## PNH3Cl3 (Cmc21), NM calculation
r2SCAN+D4 results
V/N: 17.4 A^3/atom

## TaFe (Pm-3m)
DFT-r2SCAN results
maximum local magnetic moment: 1.59 Bohr magnetons
magnetization: 0.40 T
absolute value of the spin polarization at E_F: 67 %
energy by which FM order is favored over the best competing order: 24 meV per magnetic atom